Simulation summary

osarsite (OsAsS) [P21/c] by DFT-r2SCAN -> per-atom electron population of the occupied Os(5d) states 6.9, occupied Os 5d band center relative to the valence band maximum -2.68 eV, per-atom electron population of the occupied As(4s) states 1.7, occupied As 4s band center relative to the valence band maximum -10.85 eV, per-atom electron population of the occupied As(4p) states 3.3, occupied As 4p band center relative to the valence band maximum -3.51 eV
Ba₂InZn₂ [#65] by DFT-r2SCAN -> per-atom electron population of the occupied In(5p) states 2.9, DOS-weighted average of E − EF over occupied In 5p states -1.01 eV